| Compound | Symmetry | System | experiment | Theory | Remark | Result |
|---|---|---|---|---|---|---|
| hexagonal yttria (10-11) | P-3m1 | 11.1-Å-thick slab | Y2O3 (Ia-3): electron affinity = 1.84 eV | DFT (r2SCAN) | - | electron affinity χ 1.3 eV |
| Ta2CN (11-20) | P-6m2 | 4.5-Å-thick slab | - | hybrid DFT (HSE06) | doubtful: it includes the strain energy of another functional's geometry | surface energy γ 3.2 J/m^2 |